Relaxed structures from a DFT study of Sb on Rh's site at the 1/2⟨110⟩ edge dislocation in Rh (Fm-3m)

They can include metastable forms and reference structures, such as a clean host or a free molecule. Learned potentials proposed many of the starting structures, and made any amorphous part.

The defect in the dipole's cell (Rh743Sb), relaxed in PBEsol with the first 504 atoms held:
744
Lattice="41.6992 0 0 0.0692 26.1953 2.3156 0 0 9.2623" pbc="T T T"
Rh 36.153 1.019 0.745
Rh 14 1.176 0.719
Rh 38.925 1.153 0.724
Rh 0.006 1.285 0.7
Rh 11.214 1.309 0.691
Rh 2.791 1.379 0.671
Rh 5.601 1.407 0.656
Rh 8.422 1.389 0.664
Rh 22.491 7.32 0.716
Rh 25.157 7.276 0.715
Rh 27.825 7.275 0.715
Rh 30.493 7.317 0.715
Rh 19.832 7.403 0.717
Rh 33.156 7.396 0.716
Rh 17.188 7.516 0.725
Rh 35.806 7.503 0.72
Rh 38.43 7.634 0.739
Rh 27.861 0.737 0.801
Rh 30.628 0.792 0.788
Rh 33.389 0.894 0.767
Rh 14.578 7.658 0.751
Rh 12.017 7.824 0.811
Rh 41.007 7.792 0.788
Rh 1.848 7.905 0.868
Rh 4.384 7.889 0.949
Rh 9.481 7.899 0.9
Rh 6.939 7.875 0.963
Rh 7.033 3.547 1.344
Rh 12.718 3.399 1.441
Rh 1.308 3.503 1.411
Rh 9.903 3.521 1.391
Rh 4.162 3.551 1.354
Rh 23.738 2.932 1.529
Rh 26.478 2.904 1.532
Rh 29.216 2.93 1.529
Rh 20.998 3.008 1.517
Rh 31.953 3.004 1.519
Rh 18.252 3.119 1.499
Rh 34.696 3.109 1.502
Rh 37.447 3.234 1.481
Rh 15.493 3.253 1.474
Rh 40.213 3.371 1.452
Rh 29.138 9.481 1.477
Rh 31.776 9.541 1.483
Rh 34.407 9.638 1.492
Rh 37.022 9.764 1.509
Rh 13.395 9.936 1.548
Rh 39.62 9.91 1.537
Rh 34.248 16.243 1.51
Rh 36.844 16.389 1.54
Rh 0.509 10.043 1.577
Rh 3.093 10.103 1.615
Rh 5.663 10.103 1.632
Rh 8.229 10.099 1.623
Rh 10.809 10.058 1.59
Rh 39.457 16.518 1.558
Rh 0.388 16.619 1.567
Rh 3.026 16.684 1.574
Rh 5.665 16.708 1.577
Rh 8.304 16.691 1.575
Rh 5.607 5.671 1.94
Rh 2.731 5.662 2.002
Rh 8.459 5.662 1.965
Rh 11.401 5.601 2.108
Rh 16.992 5.339 2.244
Rh 35.967 5.327 2.25
Rh 14.24 5.472 2.208
Rh 38.702 5.452 2.223
Rh 41.498 5.583 2.156
Rh 30.432 11.698 2.241
Rh 7.062 25.436 2.25
Rh 22.426 5.138 2.272
Rh 25.132 5.09 2.277
Rh 27.836 5.09 2.277
Rh 30.541 5.136 2.273
Rh 19.714 5.225 2.262
Rh 33.25 5.219 2.264
Rh 33.052 11.78 2.257
Rh 35.662 11.901 2.276
Rh 38.263 12.043 2.299
Rh 12.157 12.201 2.336
Rh 40.862 12.181 2.328
Rh 32.866 18.359 2.256
Rh 35.438 18.519 2.309
Rh 38.056 18.652 2.33
Rh 1.667 18.846 2.336
Rh 40.704 18.763 2.335
Rh 4.334 18.893 2.336
Rh 7.002 18.897 2.336
Rh 9.669 18.858 2.336
Rh 34.92 25 2.33
Rh 37.693 25.135 2.309
Rh 12.598 25.284 2.283
Rh 40.458 25.262 2.287
Rh 1.52 25.368 2.266
Rh 4.286 25.429 2.251
Rh 9.834 25.385 2.261
Rh 1.765 12.274 2.36
Rh 4.365 12.309 2.383
Rh 6.959 12.308 2.386
Rh 9.555 12.281 2.368
Rh 32.139 24.871 2.355
Rh 15.391 1.105 3.046
Rh 37.538 1.086 3.05
Rh 12.607 1.247 3.021
Rh 40.314 1.221 3.028
Rh 1.398 1.339 3
Rh 4.191 1.401 2.976
Rh 7.014 1.404 2.972
Rh 9.82 1.358 2.991
Rh 23.824 7.293 3.031
Rh 26.491 7.27 3.03
Rh 29.16 7.291 3.031
Rh 21.16 7.357 3.032
Rh 31.826 7.352 3.031
Rh 34.484 7.447 3.033
Rh 18.507 7.456 3.035
Rh 15.878 7.583 3.05
Rh 37.122 7.566 3.042
Rh 31.704 13.924 3.019
Rh 34.305 14.039 3.05
Rh 29.246 0.758 3.112
Rh 32.009 0.839 3.093
Rh 34.77 0.955 3.071
Rh 13.291 7.742 3.093
Rh 39.725 7.71 3.074
Rh 0.58 7.864 3.14
Rh 36.904 14.182 3.078
Rh 39.507 14.319 3.099
Rh 0.423 14.427 3.116
Rh 10.9 14.44 3.12
Rh 3.044 14.491 3.131
Rh 5.663 14.512 3.139
Rh 8.281 14.496 3.134
Rh 36.52 20.767 3.131
Rh 39.245 20.887 3.111
Rh 0.26 20.987 3.099
Rh 2.967 21.057 3.092
Rh 5.671 21.086 3.089
Rh 8.376 21.067 3.091
Rh 3.115 7.908 3.229
Rh 10.748 7.88 3.169
Rh 33.753 20.635 3.176
Rh 5.66 7.875 3.282
Rh 8.213 7.888 3.255
Rh 2.727 3.541 3.696
Rh 5.598 3.55 3.658
Rh 8.47 3.543 3.677
Rh 11.318 3.47 3.736
Rh 25.108 2.911 3.847
Rh 27.847 2.91 3.847
Rh 22.369 2.965 3.84
Rh 30.584 2.962 3.841
Rh 19.627 3.06 3.824
Rh 33.324 3.054 3.827
Rh 16.875 3.184 3.803
Rh 36.07 3.17 3.808
Rh 14.108 3.325 3.774
Rh 38.828 3.302 3.783
Rh 41.604 3.441 3.75
Rh 27.818 9.467 3.79
Rh 30.457 9.506 3.795
Rh 33.093 9.586 3.803
Rh 35.717 9.698 3.815
Rh 38.323 9.835 3.837
Rh 14.689 9.859 3.846
Rh 32.954 16.171 3.806
Rh 35.545 16.317 3.842
Rh 1.567 23.199 3.843
Rh 9.782 23.215 3.841
Rh 4.304 23.256 3.836
Rh 7.043 23.263 3.835
Rh 12.102 10.006 3.884
Rh 40.914 9.983 3.872
Rh 1.802 10.084 3.913
Rh 4.38 10.106 3.942
Rh 6.945 10.101 3.946
Rh 9.517 10.087 3.924
Rh 38.149 16.457 3.866
Rh 40.77 16.573 3.879
Rh 1.706 16.656 3.886
Rh 4.346 16.701 3.892
Rh 6.985 16.704 3.892
Rh 9.623 16.667 3.887
Rh 32.239 22.713 3.938
Rh 35.018 22.852 3.903
Rh 37.778 22.985 3.877
Rh 40.526 23.104 3.858
Rh 9.921 5.642 4.338
Rh 4.181 5.672 4.271
Rh 7.027 5.668 4.258
Rh 1.252 5.631 4.398
Rh 15.623 5.404 4.545
Rh 12.839 5.542 4.488
Rh 40.089 5.519 4.515
Rh 23.779 5.109 4.591
Rh 26.484 5.084 4.593
Rh 29.188 5.107 4.591
Rh 21.071 5.178 4.583
Rh 31.895 5.173 4.585
Rh 18.355 5.279 4.57
Rh 34.607 5.27 4.573
Rh 37.33 5.388 4.554
Rh 31.743 11.733 4.564
Rh 34.359 11.836 4.581
Rh 36.964 11.971 4.602
Rh 39.562 12.115 4.629
Rh 34.145 18.441 4.602
Rh 36.742 18.589 4.638
Rh 39.378 18.711 4.65
Rh 36.308 25.068 4.635
Rh 39.076 25.2 4.614
Rh 0.14 25.319 4.592
Rh 11.216 25.34 4.587
Rh 2.901 25.405 4.573
Rh 5.673 25.44 4.565
Rh 8.449 25.417 4.569
Rh 0.464 12.235 4.659
Rh 10.856 12.248 4.668
Rh 3.066 12.298 4.689
Rh 5.662 12.311 4.703
Rh 8.256 12.3 4.695
Rh 0.334 18.808 4.651
Rh 3 18.874 4.652
Rh 5.669 18.9 4.652
Rh 8.336 18.883 4.652
Rh 30.748 24.82 4.686
Rh 33.53 24.933 4.658
Rh 0.006 1.285 5.331
Rh 11.214 1.309 5.322
Rh 2.791 1.379 5.302
Rh 5.601 1.407 5.287
Rh 8.422 1.389 5.295
Rh 22.491 7.32 5.347
Rh 25.157 7.276 5.346
Rh 27.825 7.275 5.346
Rh 30.493 7.317 5.347
Rh 19.832 7.403 5.348
Rh 33.156 7.396 5.347
Rh 27.861 0.737 5.432
Rh 30.628 0.792 5.419
Rh 33.389 0.894 5.398
Rh 36.153 1.019 5.376
Rh 14 1.176 5.35
Rh 38.925 1.153 5.355
Rh 17.188 7.516 5.356
Rh 35.806 7.503 5.351
Rh 38.43 7.634 5.37
Rh 14.578 7.658 5.382
Rh 12.017 7.824 5.443
Rh 41.007 7.792 5.419
Rh 33.005 13.975 5.351
Rh 35.604 14.11 5.38
Rh 38.204 14.253 5.405
Rh 40.813 14.378 5.423
Rh 1.733 14.465 5.44
Rh 9.59 14.474 5.443
Rh 37.885 20.829 5.435
Rh 40.603 20.94 5.42
Rh 1.614 21.026 5.41
Rh 9.729 21.04 5.409
Rh 4.32 21.077 5.406
Rh 7.023 21.083 5.405
Rh 1.848 7.905 5.5
Rh 9.481 7.899 5.531
Rh 4.354 14.506 5.452
Rh 6.972 14.509 5.454
Rh 32.336 20.574 5.542
Rh 35.145 20.702 5.464
Rh 4.384 7.889 5.58
Rh 6.939 7.875 5.594
Rh 1.308 3.503 6.042
Rh 7.033 3.547 5.975
Rh 9.903 3.521 6.022
Rh 4.162 3.551 5.985
Rh 20.998 3.008 6.148
Rh 18.252 3.119 6.13
Rh 34.696 3.109 6.133
Rh 37.447 3.234 6.112
Rh 15.493 3.252 6.105
Rh 12.718 3.399 6.072
Rh 40.213 3.371 6.083
Rh 29.138 9.481 6.108
Rh 31.776 9.541 6.114
Rh 34.407 9.638 6.123
Rh 37.022 9.764 6.14
Rh 34.248 16.243 6.141
Rh 5.673 23.266 6.15
Rh 23.738 2.932 6.16
Rh 26.478 2.904 6.163
Rh 29.216 2.93 6.161
Rh 31.953 3.004 6.15
Rh 13.395 9.936 6.179
Rh 39.62 9.91 6.169
Rh 0.509 10.043 6.208
Rh 3.093 10.103 6.246
Rh 10.809 10.058 6.221
Rh 36.844 16.389 6.171
Rh 39.457 16.518 6.189
Rh 0.388 16.619 6.198
Rh 3.026 16.684 6.205
Rh 5.665 16.708 6.208
Rh 8.304 16.691 6.206
Rh 33.633 22.782 6.235
Rh 36.4 22.92 6.205
Rh 39.153 23.047 6.183
Rh 0.198 23.155 6.166
Rh 2.935 23.233 6.154
Rh 8.413 23.245 6.153
Rh 11.152 23.174 6.163
Rh 5.663 10.103 6.263
Rh 8.229 10.099 6.254
Rh 2.731 5.662 6.633
Rh 5.607 5.671 6.571
Rh 8.459 5.662 6.597
Rh 11.401 5.601 6.739
Rh 14.24 5.472 6.839
Rh 41.498 5.583 6.787
Rh 22.426 5.138 6.903
Rh 25.132 5.09 6.908
Rh 27.836 5.09 6.908
Rh 30.541 5.136 6.904
Rh 19.714 5.225 6.893
Rh 33.25 5.219 6.895
Rh 16.992 5.339 6.875
Rh 35.967 5.327 6.881
Rh 38.702 5.452 6.854
Rh 30.432 11.698 6.872
Rh 33.052 11.78 6.888
Rh 35.662 11.901 6.907
Rh 38.263 12.043 6.93
Rh 32.866 18.359 6.887
Rh 35.438 18.519 6.94
Rh 37.693 25.135 6.94
Rh 12.598 25.284 6.914
Rh 40.458 25.262 6.919
Rh 1.52 25.368 6.897
Rh 4.286 25.429 6.883
Rh 7.062 25.436 6.881
Rh 9.834 25.385 6.892
Rh 12.157 12.201 6.967
Rh 40.862 12.181 6.959
Rh 1.765 12.274 6.991
Rh 4.365 12.309 7.014
Rh 6.959 12.308 7.017
Rh 9.555 12.281 6.999
Rh 38.056 18.652 6.961
Rh 1.667 18.846 6.967
Rh 40.704 18.763 6.967
Rh 4.334 18.893 6.967
Rh 7.002 18.897 6.967
Rh 9.669 18.858 6.967
Rh 32.139 24.871 6.986
Rh 34.92 25 6.961
Rh 1.398 1.339 7.631
Rh 4.191 1.401 7.607
Rh 7.014 1.404 7.603
Rh 9.82 1.358 7.622
Rh 31.704 13.924 7.65
Rh 29.246 0.758 7.742
Rh 32.009 0.839 7.724
Rh 34.77 0.955 7.702
Rh 15.391 1.105 7.677
Rh 37.538 1.086 7.681
Rh 12.607 1.247 7.652
Rh 40.314 1.221 7.659
Rh 23.824 7.293 7.662
Rh 26.491 7.27 7.661
Rh 29.16 7.291 7.662
Rh 21.16 7.357 7.663
Rh 31.826 7.352 7.662
Rh 34.484 7.447 7.663
Rh 18.507 7.456 7.666
Rh 15.878 7.583 7.681
Rh 37.122 7.566 7.673
Rh 13.291 7.742 7.723
Rh 39.725 7.71 7.705
Rh 34.305 14.039 7.682
Rh 36.904 14.182 7.709
Rh 39.507 14.319 7.73
Rh 0.423 14.427 7.747
Rh 39.245 20.887 7.742
Rh 0.26 20.987 7.73
Rh 2.967 21.057 7.723
Rh 5.671 21.086 7.721
Rh 8.376 21.067 7.722
Rh 0.58 7.864 7.771
Rh 10.748 7.88 7.8
Rh 10.9 14.44 7.751
Rh 3.044 14.491 7.762
Rh 5.663 14.512 7.77
Rh 8.281 14.496 7.765
Rh 33.753 20.635 7.808
Rh 36.52 20.767 7.763
Rh 3.115 7.909 7.86
Rh 5.66 7.875 7.913
Rh 8.213 7.888 7.885
Rh 2.727 3.541 8.327
Rh 5.598 3.55 8.288
Rh 8.47 3.543 8.308
Rh 16.874 3.183 8.434
Rh 36.07 3.17 8.439
Rh 14.108 3.325 8.405
Rh 38.828 3.302 8.414
Rh 41.604 3.441 8.381
Rh 11.318 3.469 8.366
Rh 27.818 9.467 8.421
Rh 30.457 9.506 8.426
Rh 33.093 9.586 8.434
Rh 35.717 9.698 8.446
Rh 32.954 16.171 8.437
Rh 25.108 2.911 8.478
Rh 27.847 2.91 8.478
Rh 22.369 2.965 8.471
Rh 30.584 2.962 8.472
Rh 19.627 3.06 8.455
Rh 33.324 3.054 8.457
Rh 38.323 9.835 8.468
Rh 14.689 9.859 8.477
Rh 12.102 10.006 8.515
Rh 40.914 9.983 8.503
Rh 1.802 10.084 8.544
Rh 35.545 16.317 8.473
Rh 38.149 16.457 8.497
Rh 40.77 16.573 8.51
Rh 1.706 16.656 8.517
Rh 4.346 16.701 8.523
Rh 6.985 16.704 8.523
Rh 9.623 16.667 8.518
Rh 35.018 22.852 8.534
Rh 37.778 22.985 8.508
Rh 40.526 23.104 8.489
Rh 1.567 23.199 8.474
Rh 9.782 23.215 8.472
Rh 4.304 23.256 8.467
Rh 7.043 23.263 8.466
Rh 4.38 10.106 8.573
Rh 6.945 10.101 8.577
Rh 9.517 10.087 8.555
Rh 32.239 22.713 8.569
Rh 4.181 5.672 8.902
Rh 7.027 5.668 8.889
Rh 1.251 5.631 9.029
Rh 9.921 5.642 8.969
Rh 12.839 5.542 9.119
Rh 40.089 5.519 9.145
Rh 23.779 5.109 9.221
Rh 26.484 5.084 9.224
Rh 29.188 5.107 9.222
Rh 21.071 5.178 9.214
Rh 31.895 5.173 9.216
Rh 18.355 5.279 9.201
Rh 34.607 5.27 9.204
Rh 15.623 5.404 9.176
Rh 37.33 5.388 9.185
Rh 31.743 11.733 9.195
Rh 34.359 11.836 9.212
Rh 36.964 11.971 9.233
Rh 34.145 18.441 9.233
Rh 39.076 25.2 9.245
Rh 0.14 25.319 9.223
Rh 11.216 25.34 9.218
Rh 2.901 25.405 9.204
Rh 5.673 25.44 9.196
Rh 8.449 25.417 9.2
Rh 39.562 12.115 9.259
Rh 0.464 12.235 9.29
Rh 10.856 12.248 9.299
Rh 3.066 12.298 9.32
Rh 5.662 12.311 9.334
Rh 8.256 12.3 9.326
Rh 36.742 18.589 9.269
Rh 39.378 18.711 9.28
Rh 0.334 18.808 9.282
Rh 3 18.874 9.282
Rh 5.669 18.9 9.283
Rh 8.336 18.883 9.282
Rh 30.748 24.82 9.317
Rh 33.53 24.933 9.288
Rh 36.308 25.068 9.266
Rh 33.005 13.975 9.982
Rh 35.604 14.11 10.011
Rh 38.204 14.253 10.035
Rh 1.614 21.026 10.041
Rh 9.729 21.04 10.04
Rh 4.32 21.078 10.036
Rh 7.023 21.083 10.036
Rh 40.813 14.378 10.054
Rh 1.733 14.465 10.071
Rh 4.354 14.506 10.083
Rh 6.972 14.509 10.085
Rh 9.59 14.474 10.074
Rh 35.145 20.702 10.095
Rh 37.885 20.829 10.066
Rh 40.603 20.94 10.051
Rh 32.336 20.574 10.173
Rh 36.4 22.92 10.836
Rh 39.153 23.047 10.813
Rh 0.198 23.155 10.796
Rh 2.935 23.233 10.785
Rh 8.413 23.245 10.784
Rh 11.152 23.174 10.794
Rh 5.673 23.266 10.781
Rh 33.633 22.782 10.866
Rh 16.78 1.034 0.743
Rh 25.087 0.742 0.801
Rh 22.315 0.798 0.788
Rh 19.548 0.902 0.765
Rh 23.936 16.074 1.429
Rh 29.079 16.065 1.432
Rh 21.224 9.545 1.484
Rh 23.86 9.482 1.477
Rh 26.499 9.462 1.474
Rh 18.596 9.646 1.496
Rh 15.986 9.781 1.516
Rh 21.353 16.091 1.491
Rh 31.661 16.115 1.468
Rh 18.769 16.244 1.512
Rh 16.175 16.405 1.538
Rh 13.564 16.534 1.558
Rh 10.939 16.633 1.567
Rh 25.234 18.298 2.088
Rh 27.793 18.284 2.094
Rh 22.577 11.698 2.241
Rh 25.195 11.663 2.229
Rh 27.812 11.662 2.229
Rh 22.692 18.274 2.175
Rh 30.33 18.261 2.17
Rh 19.957 11.78 2.259
Rh 17.349 11.912 2.279
Rh 14.753 12.063 2.305
Rh 20.116 18.351 2.307
Rh 17.572 18.532 2.31
Rh 14.963 18.669 2.333
Rh 12.324 18.78 2.335
Rh 18.146 25.013 2.33
Rh 15.366 25.155 2.307
Rh 23.729 24.796 2.385
Rh 26.548 24.77 2.398
Rh 29.356 24.786 2.383
Rh 20.936 24.879 2.357
Rh 21.31 13.914 3.029
Rh 23.912 13.874 2.99
Rh 26.507 13.859 2.978
Rh 29.102 13.868 2.99
Rh 26.476 0.733 3.118
Rh 20.932 0.845 3.092
Rh 23.699 0.763 3.111
Rh 18.166 0.965 3.07
Rh 18.71 14.043 3.051
Rh 16.114 14.197 3.079
Rh 13.512 14.337 3.101
Rh 16.52 20.785 3.139
Rh 13.794 20.907 3.113
Rh 11.083 21.004 3.098
Rh 19.294 20.651 3.192
Rh 22.217 20.549 3.33
Rh 30.873 20.53 3.305
Rh 25.128 20.511 3.413
Rh 27.961 20.499 3.412
Rh 25.228 16.069 3.734
Rh 27.794 16.064 3.736
Rh 22.542 9.508 3.796
Rh 25.18 9.467 3.79
Rh 19.908 9.59 3.806
Rh 17.289 9.71 3.82
Rh 22.653 16.083 3.77
Rh 30.369 16.079 3.764
Rh 20.063 16.168 3.815
Rh 17.473 16.325 3.841
Rh 14.873 16.472 3.866
Rh 12.254 16.588 3.879
Rh 20.822 22.721 3.938
Rh 18.032 22.868 3.91
Rh 15.271 23.005 3.879
Rh 12.522 23.125 3.856
Rh 23.679 22.641 3.996
Rh 26.55 22.627 4.026
Rh 29.411 22.626 3.993
Rh 23.975 18.286 4.422
Rh 26.521 18.297 4.392
Rh 29.065 18.265 4.441
Rh 23.887 11.675 4.549
Rh 26.504 11.657 4.543
Rh 29.122 11.675 4.55
Rh 21.422 18.304 4.512
Rh 31.598 18.293 4.531
Rh 21.266 11.737 4.564
Rh 18.651 11.841 4.583
Rh 16.05 11.986 4.606
Rh 13.455 12.137 4.636
Rh 18.858 18.447 4.6
Rh 16.275 18.603 4.639
Rh 13.649 18.728 4.649
Rh 16.753 25.086 4.635
Rh 13.981 25.222 4.611
Rh 10.998 18.823 4.651
Rh 22.328 24.825 4.688
Rh 25.133 24.775 4.709
Rh 27.956 24.77 4.708
Rh 19.539 24.942 4.658
Rh 22.613 13.89 5.322
Rh 25.212 13.863 5.295
Rh 27.805 13.86 5.297
Rh 30.403 13.889 5.318
Rh 25.088 0.743 5.432
Rh 22.315 0.798 5.419
Rh 19.55 0.901 5.397
Rh 16.78 1.034 5.373
Rh 20.007 13.976 5.355
Rh 17.41 14.119 5.379
Rh 14.814 14.27 5.406
Rh 12.207 14.394 5.426
Rh 15.156 20.848 5.439
Rh 12.438 20.959 5.42
Rh 17.904 20.717 5.475
Rh 20.743 20.591 5.555
Rh 23.694 20.525 5.691
Rh 26.54 20.503 5.738
Rh 29.401 20.504 5.693
Rh 26.513 16.068 6.048
Rh 21.224 9.545 6.115
Rh 23.861 9.482 6.108
Rh 26.499 9.463 6.105
Rh 18.596 9.644 6.127
Rh 15.987 9.783 6.147
Rh 21.361 16.118 6.097
Rh 23.949 16.064 6.062
Rh 29.081 16.065 6.062
Rh 31.662 16.115 6.1
Rh 18.767 16.242 6.142
Rh 16.177 16.402 6.172
Rh 13.566 16.534 6.189
Rh 10.939 16.633 6.199
Rh 19.433 22.79 6.24
Rh 16.652 22.936 6.207
Rh 13.896 23.067 6.182
Rh 25.113 22.634 6.332
Rh 27.98 22.622 6.332
Rh 22.241 22.677 6.276
Rh 30.834 22.656 6.278
Rh 22.718 18.278 6.717
Rh 25.242 18.293 6.714
Rh 27.797 18.287 6.721
Rh 30.332 18.261 6.801
Rh 20.158 18.359 6.845
Rh 22.576 11.696 6.872
Rh 25.194 11.665 6.861
Rh 27.813 11.661 6.86
Rh 19.958 11.777 6.889
Rh 17.35 11.913 6.91
Rh 14.752 12.062 6.936
Rh 17.591 18.528 6.936
Rh 15.367 25.154 6.938
Rh 14.97 18.668 6.958
Rh 12.327 18.78 6.966
Rh 23.728 24.795 7.016
Rh 26.545 24.769 7.026
Rh 29.357 24.786 7.014
Rh 20.933 24.88 6.988
Rh 18.146 25.012 6.961
Rh 21.31 13.924 7.65
Rh 23.917 13.86 7.619
Rh 26.509 13.859 7.609
Rh 29.103 13.868 7.621
Rh 26.478 0.736 7.75
Rh 20.933 0.845 7.724
Rh 23.699 0.763 7.743
Rh 18.166 0.966 7.701
Rh 18.702 14.023 7.676
Rh 16.111 14.196 7.71
Rh 13.512 14.336 7.732
Rh 13.797 20.906 7.743
Rh 11.083 21.004 7.729
Rh 19.294 20.648 7.811
Rh 16.526 20.781 7.769
Rh 30.876 20.53 7.935
Rh 22.28 20.583 7.936
Rh 25.125 20.514 8.042
Rh 27.961 20.5 8.044
Rh 22.541 9.509 8.427
Rh 25.18 9.467 8.421
Rh 19.908 9.59 8.436
Rh 20.053 16.133 8.432
Rh 22.659 16.062 8.382
Rh 25.23 16.069 8.365
Rh 27.796 16.062 8.366
Rh 30.37 16.08 8.395
Rh 17.288 9.708 8.45
Rh 17.473 16.326 8.471
Rh 14.871 16.47 8.496
Rh 12.253 16.589 8.51
Rh 18.041 22.865 8.538
Rh 15.274 23.004 8.509
Rh 12.523 23.124 8.487
Rh 29.413 22.626 8.624
Rh 20.834 22.719 8.574
Rh 23.701 22.659 8.642
Rh 26.547 22.629 8.654
Rh 26.524 18.296 9.024
Rh 23.977 18.292 9.053
Rh 29.06 18.265 9.071
Sb 21.421 18.368 9.141
Rh 21.266 11.738 9.196
Rh 23.886 11.674 9.182
Rh 26.504 11.658 9.175
Rh 29.122 11.675 9.181
Rh 18.651 11.838 9.217
Rh 16.049 11.985 9.238
Rh 31.596 18.293 9.163
Rh 18.857 18.447 9.247
Rh 13.981 25.222 9.241
Rh 13.455 12.137 9.267
Rh 16.271 18.604 9.268
Rh 13.654 18.728 9.28
Rh 11 18.823 9.282
Rh 22.329 24.829 9.319
Rh 25.141 24.783 9.342
Rh 27.955 24.77 9.338
Rh 19.541 24.943 9.288
Rh 16.755 25.085 9.264
Rh 25.21 13.864 9.927
Rh 27.803 13.861 9.928
Rh 30.403 13.889 9.949
Rh 22.612 13.887 9.951
Rh 20.008 13.972 9.983
Rh 17.412 14.12 10.011
Rh 14.815 14.27 10.038
Rh 12.206 14.394 10.057
Rh 17.895 20.722 10.108
Rh 15.155 20.849 10.07
Rh 12.438 20.958 10.051
Rh 20.723 20.624 10.224
Rh 23.707 20.537 10.347
Rh 29.403 20.505 10.323
Rh 26.541 20.501 10.368
Rh 26.509 16.071 10.677
Rh 16.648 22.938 10.838
Rh 13.896 23.068 10.814
Rh 22.253 22.673 10.916
Rh 30.834 22.656 10.909
Rh 19.411 22.807 10.872
Rh 25.128 22.639 10.97
Rh 27.979 22.622 10.962
